Computed values

formula & space group & system & method & remark & surface energy γ [J/m²] \\
\hline
Mg4SiN4(011) slab & Cmcm, orthorhombic & - & r2SCAN & - & 1.25 \\
Li2MgGa(331) slab & F-43m, cubic & - & r2SCAN & - & 0.83 \\
Te3Se3(31-1) slab & Cm, monoclinic & - & r²SCAN+rVV10 & - & 0.14 \\
RbBa2GeO4F(100) slab & I4/mcm, tetragonal & - & r2SCAN & - & 0.67 \\
BaPd5Sb4(10-1) slab & C2/m, monoclinic & - & r2SCAN & - & 0.56 \\
CuNi6O12(001) slab & I-4m2, tetragonal & - & r2SCAN & - & 0.60 \\
Sc6O5N(11-1) slab & C2/m, monoclinic & - & r2SCAN & - & 1.38 \\
NaAuO2(10-1) slab & C2/m, monoclinic & - & r2SCAN & - & 0.31 \\
La2BeO4(121) slab & Pnma, orthorhombic & - & r2SCAN & perhaps lowered by a distortion & 0.80 \\
Ta2NbB2 & Cmmm & (201) surface & r2SCAN & - & 3.39 \\
MgZrN2(001) slab & I4_1/amd, tetragonal & - & r2SCAN & - & 1.30 \\
CsV3O8(104) slab & P2_1/m, monoclinic & - & r²SCAN+U & - & 0.27 \\
MgTi2N3(10-1) slab & C2/m, monoclinic & - & r2SCAN & - & 1.31 \\
GeSb3O6(011) slab & P2_1, monoclinic & - & r2SCAN & - & 0.23 \\
AlSi2ON3(11-21) slab & P6_3/m, hexagonal & - & r2SCAN & - & 2.56 \\
Y4BS3 & Pm-3m & (100) surface & PBEsol & - & 0.80 \\